According to DFT-LDA, Ca/V co-doped rocksalt AlN with 8.33% Ca and 4.17% V on the cation sites (stress-free, one quasi-random Al42Ca4V2N48 cell) (remark: not checked against measurements) has an a-axis lattice parameter of 4.094 Å.
According to HSE06 on r2SCAN geometries, an O atom (of a hydroxyl; neighbours Zn at 1.93 Å (which has 4 O), Zn at 2.20 Å (4 O), In at 2.37 Å (3 O); H at 0.994 Å; 0.99 Å from the defect) at interstitial H (charge -1; as a hydroxyl; nearest metals Zn at 2.5 Å, Zn at 2.5 Å, In at 2.6 Å, In at 2.9 Å and In at 3.0 Å) in non-crystalline In–Ga–Zn oxide with [In]:[Ga]:[Zn] = 4:2:3 (remark: such values missed their lab check; a learned potential made the glass; it may ionize in a larger cell; metals trap two of the electrons, and in HSE06 such forms are almost never as stable as charge +1) has a nuclear quadrupole coupling constant C_Q of ¹⁷O of -4.53 MHz and a η (EFG) of 0.30.
According to RPBE ΔSCF on r2SCAN+rVV10 geometries, a Cl atom (bonded to Ti of the surface) of reacted ClF3 (split into Cl (on Ti) and 3 × F (on Ti)) on clean C54-TiSi$_2$(001) (coverage 0.64 per nm²) (remark: not checked against measurements; the thin slab distorts; the surface is metastable, as it has a lower form; other products may be lower) has a ΔBE(Cl 2p3/2) vs. Cl bonded to 3 F in gas-phase ClF$_3$, after adding the work function Φ of the adsorbate-free surface of -10.82 eV.
According to r2SCAN meta-GGA, Hf$_{i}$ in m-HfO$_2$ (charge +2) has a QTAIM charge of a single Hf atom 0.0 Å away from the defect centre of 1.95 e, a mean Bader charge per atom for 4 O atoms lying 2.1 Å from the defect center of -1.32 e, a QTAIM charge of a single O atom 2.2 Å away from the defect centre of -1.36 e, a QTAIM charge of a single O atom 2.4 Å away from the defect centre of -1.37 e, a QTAIM charge of a single O atom 2.5 Å away from the defect centre of -1.36 e and a QTAIM charge of a single Hf atom 2.5 Å away from the defect centre of 2.34 e.
At the r2SCAN+rVV10 level, the etch step (*O)2SiF2 + PF3(g) → (*O)SiF3 + *OPF2 (PF3 breaking the Si-O back bond) on hydroxylated α-quartz SiO$_2$(0001) (9.7 geminal silanols/nm²) (1.44 nm² cell) (remark: charges from the smooth valence density) shows a Bader charge on the reacting O in the TS of -1.51 e, a Bader charge on the reacting Si in the TS of 3.29 e, a Bader charge on the reacting P in the TS of 2.23 e and a Bader charge on the reacting F in the TS of -0.84 e.
At the HSE06 hybrid DFT level, the C$_{i}$-P$_{Si}$ associate in 4H-SiC in P6$_3$mc (4H polytype, charge 0, spin 1/2, on the hexagonal site of Si, about Cs symmetry, nucleus: P with 4 C at 1.67 to 1.82 Å, part of the defect, 1.67 Å from the atom with the most spin) (remark: the isotropic part lacks core polarization) shows an eigenvalue of A(³¹P) closest to zero of -54.3 MHz, a median-magnitude eigenvalue of A(³¹P) of -57.3 MHz and a strongest principal phosphorus-31 hyperfine coupling of -67.3 MHz.
At the collision-limit rate theory on CCSD(T)//ωB97X-D3(BJ) level, the homogeneous gas-phase protolytic reaction between ScCl3 and H2O2 producing Sc(OOH)Cl2 and HCl (remark: the same calculation in ωB97M-V missed its lab check on rates; no saddle was found, and the real rate may be far lower) shows a log10 k$_∞$ at 100 °C (upper limit, k$_∞$ in cm³ molecule⁻¹ s⁻¹) of -9.4, a log10 k$_∞$ at 200 °C (upper limit, k$_∞$ in cm³ molecule⁻¹ s⁻¹) of -9.3, a log10 k$_∞$ at 300 °C (upper limit, k$_∞$ in cm³ molecule⁻¹ s⁻¹) of -9.3 and a log10 k$_∞$ at 400 °C (upper limit, k$_∞$ in cm³ molecule⁻¹ s⁻¹) of -9.3.
According to r2SCAN meta-GGA, interstitial C at the metastable form of the coincidence interface of IrAl(110) with O-terminated α-quartz SiO2(0001) (one solute atom per 1.27 nm², matched at 10:6 surface cells, rotated by 0°, SiO2 strained by 1.4% and -0.6%) (remark: not checked against measurements; an idealized interface, with no sites tried inside the SiO2; the partner has distorted; the clean interface may be only metastable; the host has moments that may be an artifact) has an E$_{seg}$ at the most stable site, relative to a bulk IrAl interstitial site (negative = bound) of -5.11 eV.